Computed values

Q: What does PBE+D3 give for wurtzite ZnS (space group P63mc, no. 186)?
A: The energy of the magnesium compound's zinc blende above its rock salt in PBE+D3 is 203 meV per formula unit and the energy of the host's rock salt above its zinc blende in PBE+D3 is 501 meV per formula unit.